Computed values

orthorhombic Mo2C, ion: Mo, by: vacancy, directions: 1 by a learned potential (on structures that it relaxed and DFT didn't) => migration barrier for Mo by vacancies along the easiest path, by a learned potential 2.44 eV